Computed values

Compound  Symmetry  Method  Crystal density [g/cm³]  E_compound − E_competing phases [meV per atom]
BaLaNiTcO6  P1, no. 1  r²SCAN+U  6.92  27